Calculated properties

| crystal | space group | system | method | remark | result |
|---|---|---|---|---|---|
| clean Cu(111) | - | ordered monolayer of the phosphonic acid C8H19O3P (R-PO(OH)2 → RPO3H* + ½ H2, R = octyl), 5.21 molecules/nm², 2 per cell | rev-vdW-DF2 | not checked against measurements | energy change per molecule on reaction of the gas with the uncoated surface (negative if energy is released) -1.87 eV; area-normalised energy of reaction between the uncoated substrate and the vapour (negative when exothermic) -9.7 eV/nm²; work function of the bare surface 5.07 eV |
| gaseous BrF4 | - | name: bromine tetrafluoride | B2GP-PLYP-D3(BJ)//ωB97X-D3(BJ) | not checked against measurements | first vertical ionization energy 12.34 eV; AIE 10.90 eV; vertical electron affinity (VEA) 4.04 eV; adiabatic electron affinity E_ea 5.45 eV; vertical electron detachment energy of the anion 5.82 eV |
| third transition state in the aqueous cleavage of the B-O bond of B(OH)2-OPO(OH)2 (a cluster model of borophosphosilicate glass) by acid hydrolysis with H3O⁺ | - | 3 further explicit waters, etchant at 1 mol/L, associative path; at this point: B-O breaks | B3LYP-D4/C-PCM | - | length of the B–O bond to the leaving group 1.877 Å; abs(ν_imag) 196 cm^-1 |
| amorphous InGaZnO4 quenched at 3 K/ps | - | O atom (bonded to 1 In, 2 Ga and 1 Zn; 2.70 Å from the defect) at an O vacancy holding one H (charge +1; as H on metal; the missing O was bonded to 3 In; nearest metals In at 1.9 Å, In at 2.2 Å, In at 2.3 Å, Ga at 2.9 Å and Ga at 3.5 Å) | LAK on r²SCAN geometries | such values missed their lab check; a learned potential made the glass | C_Q (e²qQ/h) of ¹⁷O 4.67 MHz |
| MgO:Be (rock salt, 3 Be_Mg in 16 f.u.) | - | one SQS realization, zero-stress geometry, s.g. P1 | DD-PBE0 on r²SCAN+rVV10 geometries | not checked against measurements | calculated bandgap energy 7.6 eV |
| β-Si3N4 | P6_3/m | N_Si defect, total magnetic moment 0 μB for q = +1 and 1 μB for q = 0 | DD-r²SCAN + one-dimensional multiphonon theory with HSE06 coupling | a lower electronic state was found; the carrier changes its orbital on the way; such values missed their lab check badly, and real capture can be far faster | direct multiphonon hole capture cross-section at 300 K, charge state 0 2.5e-15 cm² |
| bare alpha-Al2O3 (0001) | - | Si atom (bonded to 4 F, and to O of the surface) of intact adsorbed SiF4, adsorbate coverage of 0.73 per nm² | r²SCAN ΔSCF on r²SCAN+rVV10 geometries | not checked against measurements; partly dissociated, with a bond stretched by over 18%; a bond of the surface opens | Si 2p3/2 binding energy shift relative to Si bonded to 4 F in gas-phase SiF4 -1.92 eV; Si 2p3/2 BE shift, initial-state part (reference: Si bonded to 4 F in gas-phase SiF4) -0.22 eV; core-hole screening part of the Si 2p3/2 CLS relative to Si coordinated to 4 F in an isolated SiF4 molecule -1.70 eV |
| amorphous ZrO2 layer between (001)-oriented TiN electrodes with an additional 5.2 oxygen atoms per square nanometre | - | O atom (bonded to 3 Zr at 2.02 to 2.16 Å; 3.9 Å into the amorphous ZrO2 from the electrode's outer plane) in a stack | LAK ΔSCF on r²SCAN geometries | atoms' shifts narrowly missed their lab check; one small model of the interface; the shift's zero is unsure by a few tenths of an eV | O 1s XPS chemical shift referenced to the average binding energy of amorphous ZrO2 sites 3 to 5.5 Å from the metal -0.07 eV |
| Ti in place of one Ni atom 2.0 Å below the ferromagnetic Ni(111) surface | - | - | rev-vdW-DF2 | this method missed its lab check on pure metals | E_f(Ti_Ni) vs. solid Ti and FM bulk Ni -1.82 eV; energy change on moving the impurity to this site from an equivalent site 4.0 Å below the surface -0.27 eV |
| gas-phase (SiCl3)2O fragmenting into SiCl3OSiCl2 and atomic chlorine | - | parent molecule: hexachlorodisiloxane | r²SCAN-D4//ωB97X-D3(BJ) | not checked against measurements | D_0 4.68 eV |
| hydroxylated monoclinic HfO2(-111), with 2.3 terminal OH and 2.3 bridging OH per nm² | - | band of the bend of OH bonded to two Hf (mixed with the skeletal bend at OH bonded to two Hf; symmetric Hf-O stretch of OH bonded to two Hf; the 5th highest in wavenumber of 5 such; 2 modes per cell) at the reacting site after the step O-H* + HfCl4 → O-HfCl3* + HCl, 1.3 nm² cell | PBEsol | not checked against measurements; the product may have lower forms; less sure, as it couples to atoms that were held | IR intensity per cell from the dynamic dipole normal to the surface 31 km/mol |
| dimer-reconstructed Si(100)-(2×1) surface with each dimer atom capped by one H | - | etch step (*Ge)2(*GeH)SiH + F2(g) → (*Ge)2SiHF + *GeHF (F2 breaking the Si-Ge dimer bond; Ge in place of three of the site's Si neighbours), lateral cell area of 1.18 nm² | ωB97M-V//r²SCAN+rVV10 | not checked against measurements | reaction energy from the separated reactants to the product -7.14 eV; lowest reaction energy found among the sites, separated reactants to product -7.30 eV |